At the SevenNet-0 (machine-learned potential) level, MgCu2GeS3Se (space group Cm) shows a V/N of 21 Å³/atom. At the DFT (LDA) level, CaMgCu (space group P2_1/c) (remark: doubtful: it includes the strain energy of another functional's geometry) shows a ΔH_f of -0.1 eV per atom. At the r2SCAN+SOC level, the (010) facet of Zr3MoC2N2 (space group Cm) (thickness t = 8.0 Å) shows an electronic density of states near the Fermi level (within about 0.2 eV) of 0.389 states/eV per atom. At the DFT (LDA) level, Sn5Te6 (space group C2/m) shows an electronic density of states near the Fermi level (within about 0.4 eV) of 0.517 states/eV per atom.